Calculated properties

r²SCAN+rVV10 predicts that enargite-type copper thiophosphate has a D$_{calc}$ of 4.29 g/cc, a decomposition energy (negative if stable) of -69 meV atom⁻¹ and a cohesive energy of 3.90 eV atom⁻¹. DFT (PBEsol) predicts that hexagonal Al$_{72}$AgLa$_{23}$ [P$\bar{6}$m2] has a ΔE$_f$ of -0.40 eV atom⁻¹. DFT (r2SCAN) gives orthorhombic La$_2$Ba$_2$O$_5$ [Pbam] a K$_0$ of 70 GPa. DFT (r2SCAN) gives tetragonal MgCs$_3$F$_5$ [I4/mcm] a D$_{calc}$ of 4.29 g/cc, a decomposition energy (negative if stable) of 48 meV atom⁻¹ and a cohesive energy of 4.09 eV atom⁻¹. DFT (r2SCAN) predicts that the (001) facet of orthorhombic Lu$_2$CaO$_4$ [Pnma] has an electron affinity χ from a semilocal functional of 1.74 eV and a semilocal ionisation potential IP = E$_{vac}$ − E$_V$ of 5.77 eV. DFT (r2SCAN) gives hexagonal Hg$_3$Ca [P6$_3$/mmc] a G of 11 GPa and an elastic modulus of 30 GPa. DFT (r2SCAN) gives rhombohedral U$_4$ScN$_5$ [R$\bar{3}$m] an area-weighted mean surface energy from the Wulff construction of 1.456 J/m2, an equilibrium crystal shape (ECS) flatness of 1, an elongation of the Wulff polyhedron of 1.02 and a formation energy of a 5-nanometer particle of -1.445 eV atom⁻¹. DFT (r2SCAN) gives rhombohedral Bi$_2$GeTe$_4$ [R$\bar{3}$m] a net magnetic moment μ of 0.00 μ_B/atom. DFT (r2SCAN) predicts that orthorhombic Pt$_3$Ta$_2$S$_8$ [Pbam] has a G of 25 GPa and an elastic modulus of 60 GPa. RPBE gives the (01$\bar{1}$2) facet of rhombohedral AuPt [R$\bar{3}$m] a RPBE ΔE$_{ads}$(*N) of 1.13 eV. DFT (r2SCAN) gives Co5Al [P-62m] a maximum local magnetic moment of 1.85 Bohr magnetons, a saturation magnetisation μ_0M_s of 1.48 T, an absolute value of the spin polarization at E$_F$ of 47 % and a lowest energy among non-FM spin configurations, referenced to FM of 103 meV per magnetic atom. r²SCAN+rVV10 predicts that HfHg7As16 [P1] has a ΔE$_f$ of 0.03 eV atom⁻¹. RPBE predicts that the (01$\bar{1}$2) facet of L11 CuNi has a RPBE ΔE$_{ads}$(*O) of 0.33 eV. DFT (r2SCAN) gives AgTi15N8 [Cm] (no spin) a ΔE$_f$ of -1.29 eV atom⁻¹. DFT (r2SCAN) predicts that the (10$\bar{1}$0) facet of rhombohedral InB$_3$O$_6$ [R3] has a surface energy per unit area of 0.71 J/m2. r²SCAN+rVV10 predicts that the (211) facet of orthorhombic AlLa$_2$Ge$_2$ [Immm] has a surface energy per unit area of 1.08 J/m2. RPBE gives the (011) facet of orthorhombic PdPt$_2$Si [Pnma] a RPBE ΔE$_{ads}$(*H) of -0.28 eV, a *OH adsorption energy ΔE from RPBE of -0.30 eV and a DFT-RPBE adsorption energy of atomic hydrogen minus that of OH of 0.03 eV. r²SCAN+rVV10 gives the (010) surface of PbSbO2I [Cmcm] a surface energy per unit area of 0.40 J/m2. DFT (r2SCAN) predicts that GaSnO2 [R-3m] has a net magnetic moment μ of 0.00 μ_B/atom. DFT (r2SCAN) gives hexagonal AlPt$_2$Tb [P6$_3$/mmc] a ΔE$_f$ of -1.28 eV atom⁻¹. RPBE predicts that the (100) facet of orthorhombic AlCo$_3$Mn$_2$ [Cmmm] has a surface energy per unit area of 2.17 J/m2. DFT (r2SCAN) predicts that orthorhombic CaSc$_2$O$_4$ (calcium scandate) [Pnma] has a formation energy E$_f$ of the most favorable swap defect between two different elements of 1.70 eV. DFT (r2SCAN) gives the (10-10) surface of Y3CuSiS7 [P63] a surface energy per unit area of 0.67 J/m2. DFT (r2SCAN) gives Co3Sn2Si [P1] a V/N of 14.1 A^3/atom.